According to rev-vdW-DF2, TaSiSb in P4/nmm has a calculated E<sub>gap</sub> of 0.00 eV.
At the r2SCAN with independent particles and HSE06's gap, at long wavelengths level, Na<sub>2</sub>SnI<sub>4</sub> (sodium tin iodide) in P-1 (gap: HSE06, wavelength: 589, thickness: 500) shows a zero-frequency IPA refractive index n(0) of 2.19 and a Δn(ω→0) in the IPA of 0.172.
According to r2SCAN+rVV10, NaBP<sub>2</sub>O<sub>7</sub> in Pcca has a low-frequency dielectric constant of 4.2.
At the DFT-PBEsol level, Cr3GeC in Cmcm shows a compression modulus of 224 GPa.
At the DFT-r2SCAN level, Nd<sub>3</sub>AgSiSe<sub>7</sub> in P6<sub>3</sub> shows an optical permittivity ε<sub>opt</sub> of 8.00.
According to r2SCAN+rVV10, SrPbI in P4/nmm has a volumetric mass density of 6.62 g/cm3, an energy above the lowest-energy combination of other phases of 61 meV atom⁻¹, a cohesive energy of 3.35 eV/atom and a density of states at the Fermi level of 0.36 per eV per atom.
At the DFT-r2SCAN level, ThZn<sub>2</sub> intermetallic in P6<sub>3</sub>/mmc shows a volumetric mass density of 9.32 g/cm3, a cohesive energy of 3.28 eV/atom and a density of states at the Fermi level of 0.464 per eV per atom.
According to DFT-r2SCAN, AgTaO<sub>3</sub> (silver tantalum oxide) in R-3c has a position of the strongest infrared absorption line of 44 cm-1, an I<sub>IR</sub> of the most intense line of 2152 km/mol per formula unit, a ΣI_IR/V (all modes) of 162.19 km/mol per Å³, a ratio of strongest-line to total infrared intensity (I<sub>max</sub>/I<sub>tot</sub>) of 22 % and a maximum phonon frequency ω<sub>max</sub> at the Gamma point (no NAC) of 927 cm-1.
According to r2SCAN+rVV10, TlInI2 in Amm2 has a volumetric mass density of 6.34 g/cm3, an energy above the lowest-energy combination of other phases of 0 meV atom⁻¹ and a cohesive energy of 2.58 eV/atom.
According to DFT-PBEsol, Mg2Pt in I4/mcm has a net magnetization of 0.00 Bohr magnetons per atom.
According to DFT-r2SCAN, KOsCuP<sub>2</sub> (potassium osmium copper phosphide) in I-4m2 has a volumetric mass density of 5.88 g/cm3, a cohesive energy of 4.28 eV/atom and a density of states at the Fermi level of 0.533 per eV per atom.
At the r2SCAN+rVV10 level, Li<sub>3</sub>PbI<sub>5</sub> (lithium lead iodide) in Cm shows an atomic volume of 32.6 Å³ per atom.